Simulation summary

intermetallic Er3NiSn2 in #62, (101) surface
functional: DFT (r2SCAN)
remark: on (101), C next to Er and Ni, O to Er
adsorption energy ΔE_ads of CO2 dissociated into neighboring fragments, calculated with r2SCAN: -5.33 eV

Fe3InSn2 in P6/mmm, (0001) surface
functional: DFT (r2SCAN)
remark: on the Fe3In side of (0001), next to Fe
adsorption energy ΔE_ads of CO2 dissociated into neighboring fragments, calculated with r2SCAN: -1.54 eV

Hf2Sb3Te in #8, (010) surface
functional: DFT (r2SCAN)
remark: on (010), next to Hf
adsorption energy ΔE_ads of CO2 dissociated into neighboring fragments, calculated with r2SCAN: -3.88 eV